Crystal; Space group; Case; Functional; Remark; Result
Ruddlesden-Popper Sr3Fe2O6; -; +1.5% shear strain between [001] and [110]; DFT-PBEsol; not the ground state; magnetic moment 0.76 μB per atom
Sc2NbZn; P4/mmm; -3.6% biaxial strain in the (100) plane; PET-OMat-S (machine-learned potential); -; "energy relative to the unstrained cell 22.85 meV/atom; mean in-plane stress, positive in tension -4.945 GPa"